Simulation summary

At the DFT (LDA) level, vacancy-compensated Tm-doped Pca2₁ HfO2, Tm on 12.5% of cation sites and vacancies on 3.12% of O sites (fully relaxed at zero stress, one Hf28Tm4O62 special quasirandom structure, uniform switching path that exchanges the polar and spacer layers) (remark: not checked against measurements) shows a polarization switching barrier of 46.9 meV per formula unit, an energy of the switched state referenced to the as-built state, dopants staying on the same sites of 41.9 meV per formula unit and a P_sp (half the switching charge along c) of 44.1 μC/cm2.
According to DFT-PBEsol, Na-In co-doped wurtzite ZnO with 25% Na and 25% In on the cation sites (zero stress, single Zn24Na12In12O48 SQS, homogeneous polarization switching via the nonpolar h-BN-like phase) (remark: not checked against measurements) has a polarization switching barrier of 26.5 meV per formula unit and an energy of the switched state referenced to the as-built state, dopants staying on the same sites of -4.8 meV per formula unit.
At the DFT (LDA) level, wurtzite GaN with 4.17% of the anions replaced by P (Ga48P2N46 cell at zero stress, most favorable ferroelectric switching path found without constraints in 48 formula units) (remark: not checked against measurements) shows a polarization switching barrier of 117.8 meV per formula unit.
At the HSE06 on r²SCAN+rVV10 geometries level, Be-Si co-doped wurtzite AlN with 16.7% Be and 16.7% Si on the cation sites (zero stress, single Al32Be8Si8N48 SQS, homogeneous polarization switching via the nonpolar h-BN-like phase) (remark: not checked against measurements) shows a polarization switching barrier of 302.7 meV per formula unit.
According to DFT-PBEsol, Ga-Gd co-doped wurtzite AlN with 12.5% Ga and 12.5% Gd on the cation sites (zero stress, single Al36Ga6Gd6N48 SQS, homogeneous polarization switching via the nonpolar h-BN-like phase) (remark: not checked against measurements) has a polarization switching barrier of 224.2 meV per formula unit and an energy of the switched state referenced to the as-built state, dopants staying on the same sites of -1.2 meV per formula unit.
At the DFT-PBEsol level, HfO2 (polar orthorhombic, No. 29) doped with Y and P on 3.12% and 3.12% of the cation sites respectively (fully relaxed at zero stress, one Hf30YPO64 special quasirandom structure, uniform switching path that exchanges the polar and spacer layers) (remark: not checked against measurements; another path to the same state is lower) shows a polarization switching barrier of 89.4 meV per formula unit.
According to r²SCAN+rVV10, vacancy-compensated, anion-doped Pca2₁ HfO2 with N on 3.12% of anion sites and 1.56% of O sites empty ((111) thin film, ε_biaxial = +2%, Hf32O61N2 supercell, coherent switching via Pbcm with oxygen passing through the cation layers) (remark: not checked against measurements) has a polarization switching barrier of 186.3 meV per formula unit, an energy of the switched state referenced to the as-built state, dopants staying on the same sites of 16.8 meV per formula unit, a P_sp (half the switching charge along c) of 70.8 μC/cm2 and an out-of-plane P_s of 40.3 μC/cm2.
According to DFT-r2SCAN, polar orthorhombic (Pca21) HfO2 with La on 6.25% of the cation sites and H on 3.12% of the anion sites (stress-free, one quasi-random Hf30La2O62H2 cell, uniform polarization reversal with oxygen crossing the cation planes, through Pbcm) (remark: not checked against measurements) has a polarization switching barrier of 166.9 meV per formula unit, an energy of the switched state referenced to the as-built state, dopants staying on the same sites of -0.1 meV per formula unit and a P_sp (half the switching charge along c) of 67.8 μC/cm2.
At the DFT-r2SCAN level, Pca2₁ HfO2 with 6.25% Sn on the cation sites (biaxially strained (-2%) (111) film, single Hf30Sn2O64 SQS, coherent polarization reversal by exchange of the polar and nonpolar spacer layers) (remark: not checked against measurements; another path to the same state is lower) shows a polarization switching barrier of 53.8 meV per formula unit.
At the DFT-r2SCAN level, vacancy-compensated Sc-doped Pca2₁ HfO2, Sc on 6.25% of cation sites and vacancies on 1.56% of O sites (biaxially strained (-2%) (111) film, single Hf30Sc2O63 SQS, coherent polarization reversal by exchange of the polar and nonpolar spacer layers) (remark: not checked against measurements) shows a polarization switching barrier of 63.9 meV per formula unit, an energy of the switched state referenced to the as-built state, dopants staying on the same sites of 16.0 meV per formula unit and a P_sp (half the switching charge along c) of 53.2 μC/cm2.
According to DFT-PBEsol, ZrO2 (polar orthorhombic, No. 29) doped with Sr and Mo on 3.12% and 3.12% of the cation sites respectively (zero pressure, single Zr30SrMoO64 SQS realization, lowest switching path found with all atoms free to move independently, 32 f.u.) (remark: not checked against measurements) has a polarization switching barrier of 15.7 meV per formula unit.
At the r²SCAN+rVV10 level, orthorhombic (oIII, Pca2_1) HfO2 with 3.12% of its oxygen sites left vacant without charge compensation ((001) film at -2% biaxial strain, Hf32O62 cell, lowest unconstrained path found for polarization reversal in 32 formula units) (remark: not checked against measurements; a path that begins at a vacancy wasn't tried) shows a polarization switching barrier of 33.8 meV per formula unit.
According to DFT-r2SCAN, polar orthorhombic (Pca21) HfO2 with Y on 6.25% of the cation sites and compensating vacancies on 1.56% of the O sites ((001) film at 0% biaxial strain, one quasi-random Hf30Y2O63 cell, uniform polarization reversal with oxygen crossing the cation planes, through Pbcm) (remark: not checked against measurements) has a polarization switching barrier of 178.1 meV per formula unit, an energy of the switched state referenced to the as-built state, dopants staying on the same sites of 3.2 meV per formula unit and a P_sp (half the switching charge along c) of 68.6 μC/cm2.
According to DFT-r2SCAN, wurtzite ZnO:Hf with 4.17% cation-site substitution and 4.17% of cation sites vacant for charge compensation (zero stress, single Zn44Hf2O48 SQS, homogeneous polarization switching via the nonpolar h-BN-like phase) (remark: not checked against measurements) has a polarization switching barrier of 80.5 meV per formula unit, an energy of the switched state referenced to the as-built state, dopants staying on the same sites of 13.7 meV per formula unit and a P_sp (half the switching charge along c) of 76.6 μC/cm2.
According to DFT-r2SCAN, polar orthorhombic (Pca21) ZrO2 with La on 3.12% of the cation sites and Cl on 1.56% of the anion sites (stress-free, one quasi-random Zr31LaO63Cl cell, lowest unconstrained path found for polarization reversal in 32 formula units) (remark: not checked against measurements; the saddle is unconfirmed) has a polarization switching barrier of 42.9 meV per formula unit.
At the DFT-PBEsol level, Hf0.5Zr0.5O2 (polar orthorhombic, No. 29) doped with Al and P on 3.12% and 3.12% of the cation sites respectively (zero pressure, single Hf15Zr15AlPO64 SQS realization, lowest switching path found with all atoms free to move independently, 32 f.u.) (remark: not checked against measurements; the saddle is unconfirmed) shows a polarization switching barrier of 3.3 meV per formula unit.
According to DFT-PBEsol, wurtzite GaN with 2.08% of the anions replaced by P (Ga48PN47 cell at zero stress, most favorable ferroelectric switching path found without constraints in 48 formula units) (remark: not checked against measurements) has a polarization switching barrier of 109.8 meV per formula unit.
At the DFT (LDA) level, Ca-substituted wurtzite ZnO (25% cation-site substitution) (ε = -1% (biaxial), (0001) film, Zn36Ca12O48 SQS supercell, collective wurtzite-to-wurtzite inversion via the layered-hexagonal geometry) (remark: not checked against measurements) shows a polarization switching barrier of 197.8 meV per formula unit, an energy of the switched state referenced to the as-built state, dopants staying on the same sites of 5.5 meV per formula unit and a P_sp (half the switching charge along c) of 78.8 μC/cm2.
According to r²SCAN+rVV10, vacancy-compensated Pr-doped Pca2₁ Hf0.5Zr0.5O2, Pr on 6.25% of cation sites and vacancies on 1.56% of O sites (fully relaxed at zero stress, one Hf15Zr15Pr2O63 special quasirandom structure, uniform switching path that exchanges the polar and spacer layers) (remark: not checked against measurements; the saddle didn't fully converge; the band's highest image may be no saddle; another path to the same state is lower) has a polarization switching barrier of 92.2 meV per formula unit.
According to HSE06 on r²SCAN+rVV10 geometries, Zn-Zr co-doped wurtzite GaN with 16.7% Zn and 16.7% Zr on the cation sites (ε = +2% (biaxial), (0001) film, Ga32Zn8Zr8N48 SQS supercell, collective wurtzite-to-wurtzite inversion via the layered-hexagonal geometry) (remark: not checked against measurements) has a polarization switching barrier of 285.4 meV per formula unit.
According to r²SCAN+rVV10, polar orthorhombic (Pca21) Hf0.5Zr0.5O2 with Y on 12.5% of the cation sites and W on 6.25% of the cation sites (stress-free, one quasi-random Hf13Zr13Y4W2O64 cell, uniform polarization reversal through the tetragonal structure) (remark: not checked against measurements) has a polarization switching barrier of 28.0 meV per formula unit, an energy of the switched state referenced to the as-built state, dopants staying on the same sites of 2.3 meV per formula unit and a P_sp (half the switching charge along c) of 49.3 μC/cm2.
According to DFT (LDA), Al0.75Sc0.25N (wurtzite, anion-site occupancy: C 4.17%, O 4.17%) (zero stress, single Al36Sc12C2N44O2 SQS, homogeneous polarization switching via the nonpolar h-BN-like phase) (remark: not checked against measurements) has a polarization switching barrier of 76.1 meV per formula unit, an energy of the switched state referenced to the as-built state, dopants staying on the same sites of 3.6 meV per formula unit and a P_sp (half the switching charge along c) of 108.7 μC/cm2.
According to HSE06 on r²SCAN+rVV10 geometries, wurtzite AlN with Zr on 6.25% of the cation sites and compensating vacancies on 2.08% of the cation sites ((0001) film at +1% biaxial strain, one quasi-random Al44Zr3N48 cell, uniform polarization reversal through the layered hexagonal structure) (remark: not checked against measurements) has a polarization switching barrier of 259.8 meV per formula unit.
According to DFT-r2SCAN, polar orthorhombic (Pca21) HfO2 with Sc on 6.25% of the cation sites and V on 6.25% of the cation sites (stress-free, one quasi-random Hf28Sc2V2O64 cell, uniform polarization reversal through the tetragonal structure) (remark: not checked against measurements; the tetragonal structure is distorted) has a polarization switching barrier of 29.8 meV per formula unit, an energy of the switched state referenced to the as-built state, dopants staying on the same sites of -0.8 meV per formula unit and a P_sp (half the switching charge along c) of 41.2 μC/cm2.